formula & symmetry & system & method & remark & result \\
\hline
Mg2In2O5 & P63/mmc & - & PBEsol+D3 & doubtful & hole eff. mass (directional harmonic avg.) 3.572 m₀ \\
rhombohedral La$_{2}$CoAlO$_{6}$ & R$\bar{3}$, #148 & - & DFT (PBEsol) & - & hole eff. mass (directional harmonic avg.) 3.201 m₀; G$_{H}$ 59.94 GPa; VRH-averaged elastic modulus E 163.4 GPa; elastic tensor component C$_{11}$ 277.6 GPa; elastic tensor component C$_{12}$ 177.4 GPa \\
monoclinic Au$_{2}$B$_{2}$S$_{2}$TeSe & C2, #5 & - & DFT (PBEsol) & doubtful: the gap is so narrow that the bands may be inverted & hole eff. mass (directional harmonic avg.) 0.517 m₀ \\
monoclinic Li$_{3}$VO$_{4}$ & P2/c, #13 & - & GLLB-SC & - & hole eff. mass (directional harmonic avg.) 1.859 m₀ \\
Ag2MgZrSeS3 & Pm & - & DFT (PBEsol) & doubtful & hole eff. mass (directional harmonic avg.) 0.450 m₀ \\
monoclinic Au$_{2}$HgSiS$_{3}$Se & Cm, #8 & - & DFT (r2SCAN) & - & hole eff. mass (directional harmonic avg.) 0.455 m₀; optical transition energy (median) 4.778 eV \\
triclinic C$_{10}$H$_{6}$Te$_{2}$ & P$\bar{1}$, #2 & - & r²SCAN+D3(BJ) & - & hole eff. mass (directional harmonic avg.) 1.821 m₀ \\
monoclinic C$_{2}$As$_{2}$F$_{12}$N$_{2}$Te$_{4}$ & P2$_{1}$/c, #14 & under 8 GPa pressure & r²SCAN+rVV10 & doubtful & hole eff. mass (directional harmonic avg.) 1.285 m₀ \\
monoclinic Cu$_{2}$CaSiSSe$_{3}$ & Cm, #8 & - & DFT (LDA) & - & hole eff. mass (directional harmonic avg.) 0.638 m₀ \\
C8H5ClN4 & P-1 & +0.5% biaxial strain in the (001) plane & rVV10 & - & hole eff. mass (directional harmonic avg.) 2.096 m₀; E(ε) − E(0) 0.071 meV per atom; average in-plane stress (σ$_{xx}$ + σ$_{yy}$)/2 (tensile > 0) 0.190 GPa \\
orthorhombic Al$_{2}$NbVO$_{8}$ & Pmma, #51 & biaxially strained by -1.2% in the (001) plane & DFT (PBEsol) & - & hole eff. mass (directional harmonic avg.) 1.552 m₀ \\
polar orthorhombic ZrO$_{2}$ & - & +1.5% [010]/[100] shear strain & DFT (r2SCAN) & - & hole eff. mass (directional harmonic avg.) 1.959 m₀; E(ε) − E(0) 0.980 meV per atom; tangential stress 1.843 GPa \\